Task: estimate the RPA@r2SCAN result for rocksalt TiO.
Answer: ΔE (vs. P-62m phase) 225.7 meV/atom

Task: estimate the DFT (LDA) result for ZrNiAl-type GdPdAl.
Answer: average DOS within approximately ±0.2 eV of the Fermi level 0.659 states/eV per atom, DOS spin polarization near E_F 9.61 % and highest spin magnetic moment among all atomic sites 7.243 μB

Q: What does MS-B86bl give for MgGeBi2 (space group P4/mmm) (on the lattice of MgSnBi2) (remark: doubtful)?
A: The average DOS within approximately ±0.2 eV of the Fermi level is 0.513 states/eV per atom and the average electron speed at the Fermi level is 8.947 10⁵ m/s.

Q: What does DFT-PBEsol give for orthorhombic PbCd2HgSe4 (space group #39)?
A: The volume is 30.9 Å³ per atom.

Task: estimate the vdW-DF3-opt1 result for orthorhombic Ti3TaMn4 (space group #69).
Answer: average DOS within approximately ±0.4 eV of the Fermi level 1.073 states/eV per atom

Task: estimate the DFT (r2SCAN) result for orthorhombic CoFeBi2O8 (space group #65) (under 1.5 GPa pressure).
Answer: maximum distance from Co to its first-shell neighbors 2.075 Å and relative volume variation -0.803 %

Q: What does AM05 give for tetragonal Mn2Hf2CSi2 (space group #139) (magnetic ordering: ferromagnetic)?
A: The net spin moment is 0.21 μ_B/atom.

Task: estimate the hybrid DFT (HSE06) result for triclinic ordered CdSi0.5Ge0.5P1.5Sb0.5 (space group #1).
Answer: calculated min. direct gap 1.394 eV